| Crystal | Space group | Case | Functional | Remark | Result |
|---|---|---|---|---|---|
| SnSe2-supported ZrSSe layer (S-Zr-Se upward) in AbC BaC registry | - | sites lettered from the bottom, anions in capitals, strained to a common lattice | HSE06 on r2SCAN+rVV10 geometries | not checked against measurements | VBM vs. upper vacuum level (at 0.24 of Γ→M) -6.518 eV; layer-resolved VBM weight (layer 1, numbered bottom to top) 99 %; layer-resolved VBM weight (layer 2, numbered bottom to top) 1 %; E_CBM(M) − E_vac (top side) -5.104 eV; CBM weight on layer 1 from the bottom 95 %; CBM weight on layer 2 from the bottom 5 % |
| surface reaction CH2CH(CH)O_ads → CHCH(CH)O_ads + H_ads on single-crystal Rh(100) | - | - | harmonic transition-state theory on optB88-vdW//rev-vdW-DF2 | the same calculation in rev-vdW-DF2 missed its lab check on barriers | base-10 logarithm of the forward reaction rate constant in s⁻¹ at 200 °C 6.6; base-10 logarithm of the forward reaction rate constant in s⁻¹ at 300 °C 7.8; base-10 logarithm of the forward reaction rate constant in s⁻¹ at 400 °C 8.6; log10 of the reverse rate constant in s⁻¹ at 300 °C, per site at unit coverages 8.0 |
| anatase TiO2 (I41/amd) doped with Cl on 1.56% of the O sites (9.1×10²⁰ cm⁻³) | - | periodic array of neutral dopants, at the undoped r2SCAN lattice, site symmetry m, no spin-orbit coupling | r2SCAN meta-GGA | not checked against measurements; another form is close in energy, and other methods may prefer it | doped-to-undoped band velocity ratio at the Fermi surface, corrected for supercell band folding 0.93; spectral weight retained by the unfolded band at EF 92 %; Cl-derived fraction of the band at the Fermi level EF 0.1 %; replaced-atom character of the undoped band at the Fermi surface 0.1 % |
| hydroxylated wurtzite ZnO(0001), with 5.6 bridging OH per nm² | - | surface O atom (bonded to Mo of the adsorbate; 0.6 Å above the adsorbate-free surface's top heavy atom) beside intact adsorbed MoF6, coverage 0.92 per nm² | r2SCAN ΔSCF on r2SCAN+rVV10 geometries | its lab check passed, but had no case like this; the slab has an unscreened polarization field; partly dissociated, with a bond stretched by over 18%; the slab's own field lowers the top's lines by roughly 0.2 eV against the substrate's; a bond of the surface opens | O 1s BE shift from the substrate line (initial-state part only) 1.04 eV |
| 4L GaS (AbbA/BccB/CbbC/BccB) | - | sites lettered from the bottom, anions in capitals | rev-vdW-DF2 | not checked against measurements | calculated band gap Eg 1.76 eV |
| IrO2 (iridium oxide) | P42/mnm | chlorine interstitial defect (Cl_i), most stable site, Cl takes a site of O and pushes that atom out, Cl next to 3 Ir and 2 O, host O displaced off the lattice sites | r2SCAN meta-GGA | rough, from a coarse k-mesh | relaxation volume 17.2 Å^3 |
| CF2C(O)CHC(CF3)O on the θ-CuAl2(101) surface terminated by Al and Cu | - | - | r2SCAN+rVV10//rev-vdW-DF2 | the same calculation in rev-vdW-DF2 missed its lab check | E_form using H2O, CH4, HF and H2 gases as references 8.59 eV |
| SiH3N(C(CH3)(NCH(CH3)2))(CH(CH3)2) adsorbate on the (111) face of copper | - | - | r2SCAN+rVV10//rev-vdW-DF2 | the same calculation in rev-vdW-DF2 missed its lab check; a lower, chelated state may have been missed | adsorption energy E_ads (negative = bound) -1.52 eV; E_form using CH4, NH3, SiH4 and H2 gases as references 5.87 eV |
| amorphous In-Ga-Zn oxide (In:Ga:Zn = 1:3:2) | - | O atom (neighbours Ga at 1.83 Å (which has 4 O), Ga at 1.86 Å (4 O), Zn at 1.99 Å (4 O)), defect-free, quenched sample 8 | HSE06 ΔSCF on r2SCAN geometries | not checked against measurements; a learned potential made the glass | ΔEB(O 1s) with respect to the pristine-film O average 0.20 eV |
| hydroxylated m-ZrO2(-111) at a bridging OH coverage of 4.5 nm⁻² | - | surface O atom (bonded to H and Zr, and to Hf of the adsorbate; 0.5 Å above the adsorbate-free surface's top heavy atom) beside intact adsorbed HfF4, coverage 0.75 per nm² | HSE06 ΔSCF on r2SCAN+rVV10 geometries | its lab check passed, but had no case like this; a bond of the surface opens | EB(O 1s) (adsorbate-free surface E_vac = 0, calibrated to one experimental line) 536.81 eV; O 1s binding energy shift relative to the substrate peak 2.18 eV |
| clean α-Al2O3(1-102) surface | - | ordered monolayer of the carboxylic acid C9H18O2 (R-COOH → RCOO* + H*, R = octyl, H* on a surface anion), 2.74 molecules per nm², 2 per cell | r2SCAN+rVV10 on rev-vdW-DF2 geometries | this kind of calculation missed its lab check; such changes were mostly too negative | work function change upon coating (vacuum level shift, no band bending) -0.99 eV |
| Si2N2O | Cmc21 | Fe on Si's site, net spin 4 μB at charge 0 and 5 μB at charge -1 | HISS | from an extrapolated curve; such barriers missed their lab check, and real ones can be far lower | classical hole-capture energy barrier from the crossing of the configuration-coordinate curves, initial charge -1 0.08 eV |